β-Si3N4 [P63/m], O on N's site, on the N site with 3 Si neighbours at a mean 1.74 Å, net spin 1 μB at charge -2 and 0 μB at charge -3, in a metastable form at charge -3 | HSE06 (remark: it has rearranged away from the named sites; one charge is never the lowest (negative U); such energies were too low in their lab check) | vertical photoionisation energy for electron release from charge state -3 1.91 eV | vertical emission energy for radiative hole capture at charge state -3 3.86 eV
gas-phase dissociative electron attachment e⁻ + SiBr(NMe2)3 → Si(NMe2)3⁻ + Br | r2SCAN-D4//ωB97X-D3(BJ) (remark: not checked against measurements) | thermochemical threshold at 0 K 3.38 eV
single Rh adatom at an Ag-substituted A-type step of Rh(111), with every second edge atom replaced by Ag | transition-state theory on RPBE with PBEsol's prefactor (remark: the same calculation in r2SCAN+rVV10 missed its lab check on barriers; the adatom is metastable, as it's lower once it enters or rearranges the surface; the added element's arrangement is assumed) | terrace diffusion hop rate per path at 25 °C 2.4e+09 s⁻¹ | terrace diffusion hop rate per path at 100 °C 9.7e+09 s⁻¹ | terrace diffusion hop rate per path at 250 °C 4.7e+10 s⁻¹ | terrace diffusion hop rate per path at 400 °C 1.1e+11 s⁻¹
clean W(110), surface W atom (bonded to H and 10 W; level with the adsorbate-free surface's top heavy atom; one of 2 alike) beside reacted Hf(NMe2)4 (split into C8H23HfN4 (on W) and H (on W)), 0.88 nm⁻² coverage | PBEsol ΔSCF on r2SCAN+rVV10 geometries (remark: its lab check passed, but had no case like this; other products may be lower) | binding energy of the W 4f7/2 photoemission line (zero at the Fermi level, calibrated using one measured line) 31.17 eV | W 4f7/2 binding energy shift relative to the substrate peak -0.22 eV
Si, substitutional iron atom ($\mathrm{Fe_{Si}}$), total magnetic moment 4 μB for q = 0 and 5 μB for q = -1 | HISS (remark: the spin is unsure; such values missed their lab check) | vertical luminescence energy for conduction-band electron capture, initial defect charge 0 0.84 eV | vertical photoionisation energy for electron release from charge state -1 1.01 eV | vertical emission energy for radiative hole capture at charge state -1 0.41 eV | vertical photoionization energy for hole emission from charge state 0 0.58 eV
amorphous oxide of In and Ga in the atomic ratio 1:5, O atom (bonded to 3 Ga; 2.88 Å from the defect) at an O vacancy holding one H (charge +1; as H on metal; the missing O was bonded to 1 In and 2 Ga; nearest metals Ga at 1.8 Å, In at 2.2 Å, Ga at 2.3 Å, Ga at 3.4 Å and Ga at 3.7 Å) | HSE06 on r2SCAN geometries (remark: such values missed their lab check; a learned potential made the glass) | ¹⁷O C_Q 5.11 MHz
amorphous multicomponent oxide with In, Ga and Zn cations in a mole ratio of 1:4:1, O atom (bonded to 2 Ga and 1 Zn; 3.98 Å from the defect) at an O vacancy holding one H (charge +1; as H on metal; the missing O was bonded to 3 Ga; nearest metals Ga at 1.8 Å, Ga at 2.0 Å, Ga at 2.1 Å, Ga at 2.8 Å and Ga at 3.4 Å) | HSE06 on r2SCAN geometries (remark: such values missed their lab check; a learned potential made the glass) | ¹⁷O C_Q 6.47 MHz
dissociative electron attachment to gas-phase IrFCl yielding Cl⁻ and IrF | ωB97M-V//ωB97X-D3(BJ) (remark: not checked against measurements; includes a large, rough spin-orbit shift) | thermochemical threshold at 0 K 0.47 eV